{"compound": "bare NiAl (110) substrate", "system": "C atom (in C4F4; bonded to F and 2 C) of reacted hexafluorobutadiene (split into 2 × F (on Al) and C4F4 (on Al and Ni)), adsorbate coverage of 1.08 per nm²", "method": "r2SCAN on r2SCAN+rVV10 geometries", "remark": "other products may be lower", "ground-state QTAIM charge of C [e]": 0.33, "Bader charge of C with the core hole (hole charge included) [e]": -0.63, "extra electrons in the adsorbate's Bader volumes with the core hole relative to the ground state (overestimate of charge transfer)": 0.81}
{"compound": "amorphous Al2O3 with 7.2 OH per nm²", "system": "reaction [C6H13S]* + MoCl5 → Cl* + [C6H13S]MoCl4 at a full inhibitor layer of hexanethiol (bound by HexSH + OH* → C6H13S* + H2O; 4.5 per nm²), 1.11 nm² cell, gas at 10 Pa", "method": "transition-state theory on r2SCAN+rVV10", "remark": "not checked against measurements; from a constrained structure, not a true saddle; one patch of a glass that a learned potential made; the slab has a lower form; the top may be a constrained point on the way into the layer; with estimated vibrations", "activation energy of the reaction from the adsorbed state, from the local Arrhenius slope at 400 °C [eV]": 0.72, "log10(A / s⁻¹) for the reaction from the adsorbed state at 400 °C": 10.3, "log10 of the first-order rate constant for reaction of the adsorbed species, in s⁻¹, at 400 °C": 4.9, "decadic logarithm of the reaction probability per incident molecule at 400 °C": -8.6}
{"compound": "Al", "space_group": "Fm-3m", "system": "Zr_Al at the (111) CTB", "method": "r2SCAN (VASP)", "Bader charge of Zr at the site nearest the fault plane [e]": 0.8, "closest zirconium–aluminum contact at the position nearest the plane of the fault [Å]": 2.865, "off-center displacement of Zr at the site closest to the fault plane [Å]": 0.00, "Q_Bader(Zr), far from the fault [e]": 0.8, "d_min(Zr–Al) far from the fault [Å]": 2.863, "Zr off-site displacement (far from the fault plane) [Å]": 0.00}
{"compound": "polycrystalline θ-CuAl2 interconnect line with a 0.5 nm nonconducting liner", "system": "trench depth = 2 × width, 295 K, diffuse wall scattering, grains as long as the line is wide", "method": "PBEsol + a Boltzmann-Landauer line model", "remark": "not checked against measurements; some of the line model's inputs missed their lab checks; the grain boundaries' resistance may not be converged", "line resistance (8 nm trench width) [Ω/μm]": 2280, "line resistance (10 nm trench width) [Ω/μm]": 1160, "line resistance (15 nm trench width) [Ω/μm]": 360, "line resistance (20 nm trench width) [Ω/μm]": 163, "line resistance (50 nm trench width) [Ω/μm]": 15.9}
{"compound": "splitting of RhH(PF3)4* into RhH(PF3)3* and PF3* on the (111) face of rhodium with preadsorbed phosphorus at 5.1 × 10¹⁴ cm⁻²", "system": "lateral cell area: 1.57 nm²", "method": "harmonic transition-state theory on rev-vdW-DF2", "remark": "this method missed its lab check on clean surfaces' barriers; the surface itself rearranges", "common logarithm of the rate constant of the back reaction in s⁻¹ per site, at 300 °C and unit coverages": -9.1}
{"compound": "diamond (C)", "system": "H_i center, q = -1, n_def = 1 × 10²⁰ cm⁻³, no scattering by free carriers", "method": "HSE06 (partly with r2SCAN force constants) + T-matrix and Boltzmann transport", "remark": "the same calculation in r2SCAN missed its lab check on dopants that give free carriers; from a small supercell, whose images affect the defect strongly", "lattice thermal conductivity (LTC) at T = 200 K [W/m·K]": 2390, "lattice thermal conductivity (LTC) at T = 400 K [W/m·K]": 889, "lattice thermal conductivity (LTC) at T = 600 K [W/m·K]": 663}
{"compound": "AlEt3 adsorbed on hydroxylated monoclinic ZrO2(-111), with 4.5 bridging OH per nm²", "system": "coverage 0.75 per nm², intact", "method": "HSE06-D3//r2SCAN+rVV10", "remark": "not checked against measurements; counts from the monomer, though the vapour can be largely dimers; a bond of the surface opens", "electronic adsorption energy ΔE_ads, exothermic negative [eV]": -2.46}
{"compound": "Si-I", "system": "Co_i–Ge_Si center, charge +1, spin 1, about C2v symmetry, nucleus: Co with 9 Si at 2.42 to 2.75 Å and 1 Ge at 2.77 Å, part of the defect and with the most spin", "method": "r2SCAN on HSE06 geometries", "remark": "transition-metal guests' couplings missed their lab check; the orbital term is left out, and may be large; in a test radical the isotropic part was over 25% off the all-electron value", "isotropic hyperfine coupling constant of ⁵⁹Co [MHz]": -92.8, "⁵⁹Co dipolar hyperfine term A_dip (A_∥ = A_iso + 2A_dip) [MHz]": 0.79}